Simulation summary

- monoclinic HfO2 [P21/c], Lu on Hf's site next to a vacancy of O, on the O site with 3 Hf neighbours at a mean 2.08 Å, net spin 0 μB at charge +1 and 1 μB at charge 0, in a metastable form at charge 0: HSE06 (remark: from an extrapolated curve; such barriers missed their lab check, and real ones can be far lower) classical barrier to electron trapping by the defect in charge state +1, from configuration-coordinate curves 0.04 eV